Simulation summary

[revTPSS] monoclinic SrGe₃Te₄ (Pm): onset of strong absorption (10 per μm) = 1.048 eV, reflectance at 589 nm = 50.53 %, refractive index at 589 nm = 4.342, extinction coefficient at 589 nm = 2.564, refractive index at 193 nm = 1.152, extinction coefficient at 193 nm = 1.993
[HSE06] rhombohedral BiAlBr₆ (R-3): onset of strong absorption (10 per μm) = 3.542 eV, reflectance at 589 nm = 17.30 %, refractive index at 589 nm = 2.425, extinction coefficient at 589 nm = 0.000, refractive index at 193 nm = 1.280, extinction coefficient at 193 nm = 1.025
[r2SCAN] tetragonal sulfur trioxide (P-42₁c): onset of strong absorption (10 per μm) = 7.249 eV, reflectance at 589 nm = 6.466 %, refractive index at 589 nm = 1.682, extinction coefficient at 589 nm = 0.000, refractive index at 193 nm = 2.001, extinction coefficient at 193 nm = 0.003
[r2SCAN+D3(BJ)] orthorhombic AgHgS (Ima2): onset of strong absorption (10 per μm) = 1.913 eV, reflectance at 589 nm = 36.82 %, refractive index at 589 nm = 3.897, extinction coefficient at 589 nm = 0.833, refractive index at 193 nm = 1.522, extinction coefficient at 193 nm = 1.736
[PBEsol] chalcopyrite magnesium silicon arsenide, (100)-plane biaxial strain: -1.5%: onset of strong absorption (10 per μm) = 2.167 eV, reflectance at 589 nm = 39.90 %, refractive index at 589 nm = 4.407, extinction coefficient at 589 nm = 0.306, refractive index at 193 nm = 1.290, extinction coefficient at 193 nm = 2.523
[HSE06] Sn3P4 (P-43m), +0.8% biaxial strain in the (111) plane: onset of strong absorption (10 per μm) = 2.247 eV, reflectance at 589 nm = 34.91 %, refractive index at 589 nm = 3.855, extinction coefficient at 589 nm = 0.345, refractive index at 193 nm = 1.553, extinction coefficient at 193 nm = 2.665
[rev-vdW-DF2] MgAl2SnO6 (P-3m1), at 6 GPa: onset of strong absorption (10 per μm) = 4.810 eV, reflectance at 589 nm = 9.532 %, refractive index at 589 nm = 1.871, extinction coefficient at 589 nm = 0.172, refractive index at 193 nm = 2.101, extinction coefficient at 193 nm = 0.323
[r2SCAN] B4P2AsSb (P3m1): onset of strong absorption (10 per μm) = 3.347 eV, reflectance at 589 nm = 28.55 %, refractive index at 589 nm = 3.294, extinction coefficient at 589 nm = 0.054, refractive index at 193 nm = 2.546, extinction coefficient at 193 nm = 3.686
[M06-HF] CSe2 (Cmce): onset of strong absorption (10 per μm) = 8.078 eV, reflectance at 589 nm = 8.622 %, refractive index at 589 nm = 1.831, extinction coefficient at 589 nm = 0.000, refractive index at 193 nm = 2.191, extinction coefficient at 193 nm = 0.000
[rev-vdW-DF2] H8TiN2F6 (P-3m1), at 1 GPa: onset of strong absorption (10 per μm) = 4.957 eV, reflectance at 589 nm = 6.391 %, refractive index at 589 nm = 1.677, extinction coefficient at 589 nm = 0.000, refractive index at 193 nm = 1.299, extinction coefficient at 193 nm = 0.402
[r2SCAN] orthorhombic ordered In₀.₅Ga₀.₂₅Al₀.₂₅N (Amm2), uniaxially strained by +1% along [100]: onset of strong absorption (10 per μm) = 2.801 eV, reflectance at 589 nm = 19.47 %, refractive index at 589 nm = 2.539, extinction coefficient at 589 nm = 0.295, refractive index at 193 nm = 2.379, extinction coefficient at 193 nm = 1.217
[r2SCAN] Cs6BiSbS6 (R3m): onset of strong absorption (10 per μm) = 3.182 eV, reflectance at 589 nm = 14.59 %, refractive index at 589 nm = 2.236, extinction coefficient at 589 nm = 0.000, refractive index at 193 nm = 1.686, extinction coefficient at 193 nm = 1.151
[rev-vdW-DF2] monoclinic CdGe₂Br₆ (C2/m), at the lattice parameters of PbGe₂Br₆: onset of strong absorption (10 per μm) = 3.157 eV, reflectance at 589 nm = 20.63 %, refractive index at 589 nm = 2.665, extinction coefficient at 589 nm = 0.000, refractive index at 193 nm = 0.856, extinction coefficient at 193 nm = 1.028
[r2SCAN] orthorhombic ordered Mg₀.₅Zn₀.₅GaAlO₄ (Imm2), (001)-plane biaxial strain: -1.5%: onset of strong absorption (10 per μm) = 5.458 eV, reflectance at 589 nm = 8.423 %, refractive index at 589 nm = 1.818, extinction coefficient at 589 nm = 0.000, refractive index at 193 nm = 2.038, extinction coefficient at 193 nm = 0.259
[rev-vdW-DF2] trigonal AlAsSiS (P3m1), (0001)-plane biaxial strain: -0.5%: onset of strong absorption (10 per μm) = 2.466 eV, reflectance at 589 nm = 32.52 %, refractive index at 589 nm = 3.640, extinction coefficient at 589 nm = 0.217, refractive index at 193 nm = 1.591, extinction coefficient at 193 nm = 2.977
[HSEsol] orthorhombic BTe (Fmm2): onset of strong absorption (10 per μm) = 3.495 eV, reflectance at 589 nm = 25.55 %, refractive index at 589 nm = 3.044, extinction coefficient at 589 nm = 0.000, refractive index at 193 nm = 2.298, extinction coefficient at 193 nm = 2.573